First-principles data

Q: What does r2SCAN give for Li2SnGeS4 (Cm, No. 8)?
A: The volume is 22 Å³ per atom.

Q: What does PBEsol give for L12 Fe3Pt ((111) biaxial strain, ε = +3%) (remark: without LO-TO splitting)?
A: The highest zone-center phonon is 282 cm⁻¹.

Task: estimate the HSE06 result for RbSnH (P2_1/m, No. 11).
Answer: volume 31 Å³ per atom

Task: estimate the HSE06 result for Nb5V2 (R-3m, No. 166) (remark: doubtful: it includes the strain energy of another functional's geometry).
Answer: formation energy 0.0 eV per atom

Q: What does PBEsol give for Ag4SrAs2 (R-3m, No. 166)?
A: The volume is 20 Å³ per atom.

Q: What does HSE06 give for Ti2RhPtGe2 (P-6m2, No. 187)?
A: The lowest optical phonon at the zone centre (negative if imaginary) is 70.44 cm⁻¹.

When GaN (P63mc) is measured, the band gap is 3.42 eV (wurtzite, 300 K).
Task: estimate the HISS result for wurtzite GaN (P63mc).
Answer: theoretical smallest direct gap 4.231 eV

Task: estimate the HSE06 result for PbFe2I6 (C2/m, No. 12).
Answer: theoretical band gap 2.8 eV

Task: estimate the LAK result for BaAuCuGe2 (I-4m2).
Answer: density of states within about 0.2 eV of the Fermi level 0.368 states/eV per atom

Q: What does mTASK give for Ca2AuN (R-3m, No. 166)?
A: The theoretical band gap is 1.2 eV.

Q: What does r2SCAN+D4 give for SrZn2O3 (Immm)?
A: The lowest optical phonon at the zone centre (negative if imaginary) is 95.88 cm⁻¹, the mean electronic relative permittivity is 4.139 and the long-wavelength refractive index (mean over directions) is 2.034.

Q: What does r2SCAN give for zinc hexafluorostannate (P312, No. 149)?
A: The theoretical smallest direct gap is 4.885 eV.